## AuScSi [P-6m2]
DFT (r2SCAN) results
interband onset: 0.51 eV
sunlight absorbed by an opaque piece: 47 %
daylight through a 10 nm film: 25 %
width of hyperbolic range: 0.00 eV
mean interband ε2 from 800 to 2500 nm: 21

## ZrTeSeS [P21/m]
r2SCAN+rVV10 results
interband onset: 0.57 eV
sunlight absorbed by an opaque piece: 60 %
daylight through a 10 nm film: 41 %
width of hyperbolic range: 0.00 eV
mean interband ε2 from 800 to 2500 nm: 6.8